Calculated properties

TS for F penetration into the Si/Ti-terminated Ti5Si3(0001) surface, θ_F = 2.1 atoms/nm², between the lowest energy minima in the depth ranges 0–2.15 Å and 2.15–4.3 Å by rev-vdW-DF2 → ν_⊥(F) (lower of two modes perpendicular to the path, fixed host) 392 cm^-1, F vibrational frequency (higher of two transverse modes, frozen lattice) 396 cm^-1
zinc-blende InAs in F-43m, interstitial Zn, charge +2, no free-carrier scattering, 1e20 defects/cm³ by HSE06 (partly with r2SCAN force constants) + T-matrix and Boltzmann transport (remark: the same calculation in r2SCAN missed its lab check on dopants that give free carriers; the defect's scattering is probably a little low) → mean phonon-defect scattering rate at 0.5 THz (force-constant perturbation only) 0.020 ns⁻¹, mean phonon-defect scattering rate at 1 THz (force-constant perturbation only) 1.4 ns⁻¹, mean phonon-defect scattering rate at 1.5 THz (force-constant perturbation only) 50 ns⁻¹, mean phonon-defect scattering rate at 2 THz (force-constant perturbation only) 42 ns⁻¹
otherwise H-covered Si(110), band of the bend of SiH bonded to Ge and two Si (2 modes per cell) beside the reacting site before the step BH3(g) → BH2* + H* (at two bonded surface atoms (bare Ge and bare Ge)), 1.3 nm² cell by rev-vdW-DF2 → intensity-weighted average harmonic wavenumber 595 cm^-1
baddeleyite-type hafnium oxide, W-vacancy pair (W_Hf–V_O), O site in a shell of 4 Hf, mean radius 2.20 Å, charge states +2 and +1 with net moments of 2 μB and 1 μB respectively, the +2 state being metastable by HSE06 + one-dimensional multiphonon theory (remark: other routes probably dominate; such values missed their lab check badly, and real capture can be far faster) → electron capture cross section by direct multiphonon emission at 300 K for the defect in charge state +2 1.7e-20 cm², electron capture cross section by direct multiphonon emission at 150 K for the defect in charge state +2 1.7e-21 cm², electron capture cross section by direct multiphonon emission at 450 K for the defect in charge state +2 1.4e-19 cm², nonradiative electron capture coefficient at 300 K, direct multiphonon emission, for a center initially in charge state +2 1.6e-13 cm³/s, apparent activation energy for thermally activated electron capture, from σ_n(T) near 300 K, capture at charge +2 0.12 eV
monoclinic ZrO2 in P21/c, vanadium (V, which isn't a vacancy) on Zr's site, net spin 2 μB at charge -1 and 3 μB at charge -2 by DFT-HSE06 (remark: such energies were too low in their lab check) → vertical photoionization energy for electron emission from charge state -2 1.86 eV
Zr2Al2O7 with an amorphous structure, reaction Zr-O + HBr → Zr-Br + H-O of one molecule with one Zr-O bond, one typical site: 2.17 Å bond, attacked Zr with 8 O neighbors, leaving O with 1 Al and 2 Zr neighbors, angles to the bond 97° and 112° by r2SCAN+rVV10 (remark: a learned potential made the glass; other bonds change too; the molecule splits at another bond first; the attacked bond doesn't fully break) → ZPE correction to the reaction energy (from the gas-phase molecule and pristine glass) 0.15 eV
bare Ru(0001), C atom (bonded to H and 2 C, and to 2 Ru of the surface) of intact adsorbed ZrCp(NMe2)3, coverage 0.99 per nm² by r2SCAN+rVV10 (remark: partly dissociated, with a bond stretched by over 18%) → C-H bond distance 1.08 Å, shortest C-C bond distance 1.45 Å, largest bond length d(C–C) 1.46 Å, shortest C–Ru_surf bond distance 2.43 Å, largest C(adsorbate)–Ru(surface) bond distance 2.52 Å, vertical position with respect to the top non-H surface atom prior to adsorption 2.1 Å
Be-Ge codoped zincblende GaN with 4.17% and 4.17% of the cations replaced, respectively, stress-free, Ga44Be2Ge2N48 SQS supercell, one configuration by r2SCAN+rVV10 → mean q_B(Ga) 1.65 e, mean q_B(Ge) 2.06 e, mean q_B(Be) 1.73 e, mean q_B(N) -1.67 e
amorphous indium gallium zinc oxide with an atomic ratio of In:Ga:Zn = 1:1:2, O atom (bonded to 1 In, 1 Ga and 1 Zn; 2.88 Å from the defect) at two interstitial H from a split H2 (charge 0; as one H on metal and a hydroxyl; the metals nearest to either H are Zn at 1.6 Å, Zn at 2.5 Å, In at 2.6 Å, In at 2.6 Å and In at 2.8 Å) by DFT-r2SCAN (remark: not checked against measurements; a learned potential made the glass; with the core hole its sign may differ) → initial-state O 1s core-level binding energy shift relative to the O average in the defect-free film -0.16 eV, initial-state O 1s core-level binding energy shift relative to the same atom in the defect-free structure -0.28 eV
GaSb (F-43m) with C on 1.56% of the Sb sites (2.7×10²⁰ cm⁻³), periodic array of neutral dopants, at the undoped r2SCAN+rVV10 lattice, no spin-orbit coupling by TASK on r2SCAN geometries (remark: not checked against measurements) → change in energy on doping of the lowest level arising from the conduction band edge splitting -0.320 eV, unfolded spectral weight of the lowest component of the split conduction band minimum 52 %, energy of the second-lowest split conduction-band-edge level in the doped crystal relative to the undoped edge 0.145 eV, spectral weight of the second-lowest level of the split conduction band edge 40 %
thermal ALD of RuSi on Ru/Si-terminated CsCl-type RuSi(110) from RuH2(PF3)4, then SiH4, doses: 10 Pa for 2 s then 100 Pa for 10 s, with 5 s purges by a mean-field microkinetic model on optB88-vdW//rev-vdW-DF2 (worse than guessing on published processes) (remark: this model missed its lab check; growth from the precursor alone may be false; unlimited, CVD-like growth from an endless supply of gas, off the film's composition, with solid SiP favoured; not yet steady) → net per-cycle Ru growth at 200 °C 0.86 atoms/nm², net per-cycle Si growth at 200 °C 1.3 atoms/nm²
(101) surface of α-cristobalite SiO2 with 4.9 chlorine atoms per square nanometer, etch step (*O)3SiCl + HF(g) → (*O)2SiClF + *OH (HF breaking the Si-O back bond), in-plane cell area of 1.63 nm² by transition-state theory on HSE06-D3(BJ)//r2SCAN+rVV10 (remark: r2SCAN+rVV10 missed its lab check on barriers) → common logarithm of the rate in s⁻¹ per empty site for crossing the barrier from the gas at 1 Torr and 25 °C -16.1, common logarithm of the rate in s⁻¹ per empty site for crossing the barrier from the gas at 1 Torr and 250 °C -8.2, common logarithm of the rate in s⁻¹ per empty site for crossing the barrier from the gas at 1 Torr and 600 °C -3.9, log₁₀ of the surface reaction rate constant k (s⁻¹) from the adsorbed state at 25 °C -9.1
beta-gallium oxide, Cl-Li pair (Cl_O–Li_Ga), charge 0, spin 1/2, on the Ga site with 4 O at a mean 1.84 Å and the O site with 3 Ga at a mean 1.91 Å, about C1 symmetry, nucleus: Ga with 6 O at 1.92 to 2.08 Å, 2.0 Å from the atom with the most spin by DFT-HSE06 (remark: the isotropic part lacks core polarization) → isotropic hf interaction constant a of ⁶⁹Ga -56.1 MHz, axial hyperfine coupling constant b of ⁶⁹Ga (with A∥ = a + 2b) -0.38 MHz
zinc telluride in F-43m, H-H pair (H_i–H_i), charge 0, nearly D2d symmetry, local vibrational mode: the 3rd highest of 4, mainly a rattling of the whole H2 molecule by DFT-r2SCAN → isotope shift of the harmonic frequency on replacing both H atoms of the defect with D -156.0 cm^-1, H/D wavenumber ratio in the harmonic approximation on deuteration of both of the defect's hydrogen atoms 1.407
Nb(CH3O)2Cl3 + CH3OH → Nb(CH3O)3Cl2 + HCl TS (protolysis, gas phase), singlet PES by ωB97X-D3(BJ) → Nb-Cl distance (breaking bond) 2.92 Å, MBO(Nb–Cl) for the breaking bond 0.39, H-O distance (breaking bond) 1.48 Å, MBO(H–O) for the breaking bond 0.17, interatomic distance R(Nb-O) of the incipient bond 2.00 Å, Nb–O Mayer bond order (forming bond) 0.69
(0001) surface of GaN, three quarters of its topmost gallium atoms capped by OH and the remainder by H2O, following adsorption of 1.9 HF per square nanometer, cell area 1.05 nm² by r2SCAN+rVV10 (remark: a rebuilt layer, which a real surface needn't reach; the polar slab has an unscreened field; the starting surface has a lower form) → mean Bader charge before modification of surface N bonded to 1 H of the added atoms -1.66 e, avg. Bader partial charge, surface N carrying 1 added H, after modification -1.50 e, avg. N-Ga back bond length, surface before modification, intact bonds, surface N with 1 added H 1.942 Å, final mean length of surviving N–Ga back bonds at surface N coordinated by 1 added H 1.938 Å
homogeneous gas reaction in which Ti(CH3)2I2 and Al(CH3)3 swap ligands to yield Ti(CH3)3I and Al(CH3)2I by ωB97M-V//ωB97X-D3(BJ) → Eckart tunneling coefficient of the highest-lying transition state at 100 °C 1.2, Eckart tunneling coefficient of the highest-lying transition state at 200 °C 1.1, Eckart tunneling coefficient of the highest-lying transition state at 300 °C 1.1, Eckart tunneling coefficient of the highest-lying transition state at 400 °C 1.1
single Rh impurity atom in glassy SiOₓ with x = 1.5, q = -1 e, Fermi level in mid-gap, arithmetic mean over the global-minimum sites of the cells by HSE06 on r2SCAN geometries (remark: not checked against measurements; the glass is a bond-switching model) → solution energy relative to an isolated Rh atom -3.06 eV
transition state of the gas-phase protolysis Pt(CH3)2(cod) + H2O2 → Pt(CH3)(OOH)(cod) + CH4, singlet path; cod: 1,5-cyclooctadiene by ωB97X-D3(BJ) → interatomic distance R(H-C) of the incipient bond 1.35 Å, H–C Mayer bond order (forming bond) 0.51
O-deficient site (V_O) with added H close to the a-La2O3/a-SiO2 interface, 3.1 Å into the a-La2O3 from interface 1 by DFT-HSE06 (remark: one site in one model; the glass itself may hold the carrier; a lower electronic state wasn't relaxed; this method missed its lab check) → trap energy E_T − E_V for the 0/-1 transition, with respect to the a-La2O3 valence band 4.38 eV
Si3N4 (amorphous, surface NH2: 4.3 nm⁻², surface NH: 4.3 nm⁻²), band of the Hf-N stretch of N bonded to two C and Hf (mixed with the torsion of CH3 bonded to N; one mode per cell) at the reacting site after the step N-H* + Hf(NMe2)4 → N-Hf(NMe2)3* + HNMe2, simulation cell of 1.2 nm² by rev-vdW-DF2 (remark: such values missed their lab check in r2SCAN+rVV10; one small patch, and a learned potential made the glass; the product may have lower forms; less sure, as it couples to atoms that were held) → ω_harm 290 cm^-1
clean GaP(110) surface, etch step CCl4(g) → CCl3 (near the surface, with no covalent bond to it) + Cl (on 1 Ga) (CCl4 breaking its C-Cl bond), cell area 1.25 nm² by transition-state theory on rev-vdW-DF2//r2SCAN+rVV10 (remark: not checked against measurements) → log10 of the pseudo-first-order rate constant in s⁻¹ per free site, from the gas at 1 Torr and 25 °C 0.9, log10 of the pseudo-first-order rate constant in s⁻¹ per free site, from the gas at 1 Torr and 250 °C 1.5, log10 of the pseudo-first-order rate constant in s⁻¹ per free site, from the gas at 1 Torr and 600 °C 2.0, log10 k (k in s⁻¹) at 25 °C, starting from the adsorbed state 5.5, log10 k (k in s⁻¹) at 250 °C, starting from the adsorbed state 8.7, log10 k (k in s⁻¹) at 600 °C, starting from the adsorbed state 10.4
amorphous indium gallium zinc oxide with an atomic ratio of In:Ga:Zn = 2:1:3, O atom (bonded to 2 In and 1 Ga; 2.94 Å from the defect) at an O vacancy holding one H (charge -1; as H on metal; the missing O was bonded to 3 In and 1 Zn; nearest metals In at 2.0 Å, Zn at 2.4 Å, In at 2.4 Å, In at 2.5 Å and Zn at 2.9 Å) by DFT-r2SCAN (remark: such values missed their lab check; a learned potential made the glass; metals trap two of the electrons, and in HSE06 such forms are almost never as stable as charge +1; includes a lasting rearrangement of the glass) → ¹⁷O QCC (C_Q) 5.26 MHz, quadrupole asymmetry parameter η 0.66
amorphous Ga-Zn-O with Ga:Zn = 1:5, O atom (bonded to 4 Zn; 3.21 Å from the defect) at an O vacancy holding one H (charge -1; as H on metal; the missing O was bonded to 1 Ga and 2 Zn; nearest metals Ga at 1.5 Å, Zn at 1.5 Å, Zn at 1.9 Å, Zn at 3.1 Å and Zn at 3.2 Å) by LAK on r2SCAN geometries (remark: such values missed their lab check; a learned potential made the glass; it may ionize in a larger cell; metals trap two of the electrons, and in HSE06 such forms are almost never as stable as charge +1) → ¹⁷O QCC (C_Q) 1.68 MHz
HfB2 in P6/mmm, N migration by the interstitial mechanism, in the fastest direction, within the (001) plane by RPBE + harmonic transition-state theory on rescaled r2SCAN geometries and vibrations (remark: not checked against measurements; a lower path may have been missed) → log10 of the diffusion coefficient in m²/s at 100 °C -22.6, log10 of the diffusion coefficient in m²/s at 400 °C -15.7, log10 of the diffusion coefficient in m²/s at 800 °C -12.5, apparent activation energy of the diffusion coefficient at 400 °C 1.15 eV, common logarithm of the diffusion frequency factor D₀ in m²/s at 400 °C -7.2
reactant-side complex (gas-phase ligand exchange, Sc(CH3)2Cl + Al(CH3)3 → Sc(CH3)3 + Al(CH3)2Cl), multiplicity = 1 by ωB97X-D3(BJ) → ΔS with respect to the free reactants at 298 K and 1 bar -212.8 J/(mol K), r(Sc–Al) for the extra bond linking the two reactants 2.79 Å, MBO of the extra Sc–Al bond between the two reactants 0.17, r(C–Al) for the extra bond linking the two reactants 2.11 Å, MBO of the extra C–Al bond between the two reactants 0.58, total Hirshfeld charge of the reactant 1 fragment 0.00 e
the reaction CH3NC(CH3)NC* → CH2NC(CH3)NC* + H* on Co(0001) by rev-vdW-DF2 (remark: this method missed its lab check) → transition-state energy relative to the adsorbed reactant 0.74 eV
8-formula-unit perovskite CaTiO3 cell containing 1 Bi and 1 Na in place of Ca atoms, unstressed, most stable arrangement identified, Pm space group by DD-PBE0 on r2SCAN+rVV10 geometries (remark: not checked against measurements) → calculated E_g 3.36 eV
cubic scandium oxide, Re replacing Sc, Wyckoff 8a site with 6 O neighbours, mean distance 2.12 Å, under the most favourable growth conditions, Δμ_Re = 0 eV and Δμ_Sc = -5.96 eV relative to the elemental phases by r2SCAN with HSE06 band edges (remark: an unsure finite-size correction; not checked against measurements) → formation energy at the VBM for charge state +4 -7.45 eV
reaction Al(CH3CH(CH2)CH3)I2* → AlI2* + CH3CH(CH2)CH3* on Al/Cu-terminated θ-CuAl2(101) by harmonic transition-state theory on optB88-vdW//rev-vdW-DF2 (remark: the same calculation in rev-vdW-DF2 missed its lab check on barriers) → log10 k_fwd (s⁻¹) at 200 °C 4.9, log10 k_fwd (s⁻¹) at 300 °C 6.2, log10 k_fwd (s⁻¹) at 400 °C 7.1, log10 of the reverse rate constant in s⁻¹ at 300 °C, per site at unit coverages 9.0, base-10 logarithm of the reactive sticking coefficient at 300 °C 0.0
gas-phase oxidative addition of PH3 to PtCl2(CO) to form PtH(PH2)Cl2(CO) by ωB97M-V//ωB97X-D3(BJ) (remark: this method missed its lab check on activation energies) → enthalpic barrier at 298 K from infinitely separated reactants along the singlet reaction path -74.1 kJ mol⁻¹
Mg at the Σ19 symmetric tilt GB in fcc Cu with boundary plane (331) and tilt axis [1-10], substituted for Cu, areal solute concentration 3.59 atoms/nm² by PBEsol + Landauer transport (remark: the same calculation in r2SCAN missed its lab check on pure metals' clean boundaries; may not be converged) → excess specific resistance relative to the clean boundary -0.022 fΩ m², RA 0.230 fΩ m², average reflection probability R 21.0 %, G/A (Landauer) 0.9143 ×10¹⁵ S/m²